1. Mn1 S1 [I-4m2], -2.25% biaxial strain in the (001) plane: PET-OMat-S (machine-learned potential) (remark: doubtful) strain-induced change in total energy 3.321 meV/atom, direction-averaged in-plane stress σ_ip (positive for tension) -1.048 GPa